First-principles data

Formula, System, experiment, Method, Density [g/cm³], Mean distance to the nearest neighbour [Å], Shortest distance from N to its first shell of neighbours [Å], Longest distance from N to its first shell of neighbours [Å], Strain normal to the (110) plane [%]
rock salt TiN, +1% isotropic strain within the (110) plane, "unstrained TiN (cubic, Fm-3m): density 5.4 g/cm³ (293 K)", DFT-PBEsol, 5.430, 2.110, 2.110, 2.126, -0.596